DFT results

Ga4InAlP3As3 (P1, #1)
functional: PBEsol
CBM effective mass: 0.08 m_e

CdCl2 (P-4m2, #115), ultrathin sheet, 2 layers
functional: r²SCAN+D3(BJ)
CBM effective mass: 0.46 m_e

LaLi3CSe (P3m1, #156)
functional: PBE
CBM effective mass: 0.75 m_e

ordered In0.75Ga0.25Se (Pm, #6)
functional: PBE+D3(BJ)
CBM effective mass: 0.07 m_e

Ag3Cl2F (I4/mmm, #139)
functional: PBE
CBM effective mass: 0.32 m_e

NaLiCuW2O8 (P1)
functional: LDA+U
CBM effective mass: 1.25 m_e

SnTiZrBa3O9 (Amm2, #38)
functional: PBE
remark: doubtful
CBM effective mass: 1.91 m_e

SnAl2O5 (Cmcm, #63)
functional: PBEsol
CBM effective mass: 0.38 m_e

TiBr4 (C2/c, #15)
functional: PBE+D3(BJ)
CBM effective mass: 3.57 m_e

Sc4In2AlGa3N10 (Cm)
functional: PBEsol
remark: doubtful
CBM effective mass: 0.37 m_e

Nb2Zr2Ba3O12 (R-3m, #166)
functional: LDA
CBM effective mass: 0.50 m_e

GeCrTe3, ultrathin sheet
functional: PBE
CBM effective mass: 0.64 m_e